{"formula": "In3BN2P2", "sg": "P3m1, no. 156", "xc": "SevenNet-l3i5 (machine-learned potential)", "formation energy [eV/atom]": 0.05}
{"formula": "Ga8Te5Se3", "sg": "Pm, no. 6", "case": "53% unlike-species pairs, Pm ordering", "xc": "DFT (LDA)", "remark": "doubtful: it includes the strain energy of another functional's geometry", "formation energy [eV/atom]": -0.38}
{"formula": "Ni2AgPb", "sg": "Fm-3m, no. 225", "xc": "MACE-MPA-0 (machine-learned potential)", "formation energy [eV/atom]": 0.21}
{"formula": "Li2InGaSSe3", "sg": "P1, no. 1", "xc": "DFT-HSE06", "formation energy [eV/atom]": -1.05}
{"formula": "MgAg2Mn2O6", "sg": "R-3, no. 148", "xc": "DFT-PBEsol", "formation energy [eV/atom]": -1.47}
{"formula": "HgCd4S3Se2", "sg": "Imm2, no. 44", "xc": "DFT (LDA)", "remark": "doubtful: it includes the strain energy of another functional's geometry", "formation energy [eV/atom]": -0.54}
{"formula": "Rb2SI4", "sg": "I4/mmm, no. 139", "xc": "DFT-r2SCAN", "formation energy [eV/atom]": -1.03}
{"formula": "RhSi4O10", "sg": "P4/ncc, no. 130", "xc": "rVV10", "formation energy [eV/atom]": -2.30}
{"formula": "ZrNi2Cu3", "sg": "P6/mmm, no. 191", "xc": "DFT-PBEsol", "formation energy [eV/atom]": -0.19}
{"formula": "InB4N2Sb3", "sg": "R3m, no. 160", "xc": "rev-vdW-DF2", "formation energy [eV/atom]": 0.58}
{"formula": "VSn4S8Se2", "sg": "P3m1, no. 156", "xc": "DFT (LDA)", "remark": "doubtful: it includes the strain energy of another functional's geometry", "formation energy [eV/atom]": -0.52}
{"formula": "Ru4IrPtNi2Al8", "sg": "Fmm2, no. 42", "xc": "LAK", "remark": "doubtful: it includes the strain energy of another functional's geometry", "formation energy [eV/atom]": -0.86}
{"formula": "MoCr4Al", "sg": "F-43m, no. 216", "xc": "DFT (LDA)", "formation energy [eV/atom]": -0.07}
{"formula": "Mn2Zn3Al3", "sg": "Pmmm, no. 47", "xc": "MS-B86bl", "remark": "doubtful: it includes the strain energy of another functional's geometry", "formation energy [eV/atom]": -0.18}
{"formula": "Pd7AuAl8", "sg": "Cm", "xc": "DFT-PBEsol", "formation energy [eV/atom]": -0.70}
{"formula": "BaMgAg2Al", "sg": "I-4m2", "xc": "DFT-r2SCAN", "formation energy [eV/atom]": -0.22}
{"formula": "CuInGe2O6", "sg": "R3, no. 146", "xc": "DFT-r2SCAN", "formation energy [eV/atom]": -1.60}
{"formula": "Sb6TeO12", "sg": "R-3, no. 148", "xc": "DFT (LDA)", "remark": "doubtful: it includes the strain energy of another functional's geometry", "formation energy [eV/atom]": -1.50}
{"formula": "Nb8Ru", "sg": "I4/mmm, no. 139", "xc": "PET-MAD-S 1.6 (machine-learned potential)", "formation energy [eV/atom]": -0.10}
{"formula": "Re5Si", "sg": "Cmmm", "xc": "DFT-HSE06", "remark": "doubtful: it includes the strain energy of another functional's geometry", "formation energy [eV/atom]": 0.13}
{"formula": "LaRuC2", "sg": "Amm2, no. 38", "xc": "vdW-DF", "remark": "doubtful: it includes the strain energy of another functional's geometry", "formation energy [eV/atom]": -0.27}
{"formula": "La5OsSe4", "sg": "I4/m, no. 87", "xc": "DFT-r2SCAN", "formation energy [eV/atom]": -1.83}
{"formula": "CdNb2O6", "sg": "Pbcn, no. 60", "xc": "DFT-r2SCAN", "formation energy [eV/atom]": -2.66}
{"formula": "WNi3", "sg": "Pm-3n, no. 223", "xc": "TPSS", "remark": "doubtful: it includes the strain energy of another functional's geometry", "formation energy [eV/atom]": -0.05}
{"formula": "Fe2Rh5Cu", "sg": "I4/mmm, no. 139", "xc": "PET-OMat-S (machine-learned potential)", "formation energy [eV/atom]": 0.00}
{"formula": "LaCu5", "sg": "F-43m, no. 216", "expt.": "LaCu5 (P6/mmm): formation enthalpy -75.7 kJ/mol, or -0.131 eV/atom (298 K)", "xc": "DFT-HSE06", "formation energy [eV/atom]": -0.12}
{"formula": "Ba2CoAgN", "sg": "P4/mmm", "xc": "DFT (LDA)", "formation energy [eV/atom]": -0.52}
{"formula": "PtAl5", "sg": "P-3m1", "xc": "DFT-HSE06", "remark": "doubtful: it includes the strain energy of another functional's geometry", "formation energy [eV/atom]": -0.32}
{"formula": "Hg2AgSb", "sg": "Amm2, no. 38", "xc": "MS-PBEl", "remark": "doubtful: it includes the strain energy of another functional's geometry", "formation energy [eV/atom]": 0.07}
{"formula": "Sn3CdO4", "sg": "Amm2", "xc": "DFT (LDA)", "remark": "doubtful: it includes the strain energy of another functional's geometry", "formation energy [eV/atom]": -1.38}
{"formula": "Cd3Pb2Se4Te", "sg": "R3m", "xc": "PET-OMAD-S+D3(BJ) (machine-learned potential)", "formation energy [eV/atom]": -0.31}
{"formula": "Mo4Ni", "sg": "Fmmm, no. 69", "xc": "SevenNet-0 (machine-learned potential)", "formation energy [eV/atom]": -0.03}